[PET-MAD-S 1.6 (machine-learned potential)] Ga2PAs (Cm): E_form = -0.5 eV atom⁻¹
[LDA] CaYNO (P4/mmm): E_form = -2.9 eV atom⁻¹
[r2SCAN] LaIrGe3 (I4mm): E_form = -0.8 eV atom⁻¹
[HSE06] Rb2Ga2SeTe3 (C2): E_form = -0.9 eV atom⁻¹